Computed values

## Si vacancy near the HfSiO₄/Si(001) interface, in Si, d = 1.8 Å from interface 1 (top Si(001) face/HfSiO₄), site CN = 4 (Si)
DFT-r2SCAN results
remark: one site in one model; a metastable level in HSE06; a nearby site is lower; a lower state of another sort isn't counted; the defect moves or rebonds away from this site; includes a wider rearrangement of the stack; its rebonding leaves an atom further out short of a bond; not converged with the cell's size; the same calculation in HSE06 missed its lab check
energy of the 0/-1 charge transition level above the valence-band maximum of silicon: 0.47 eV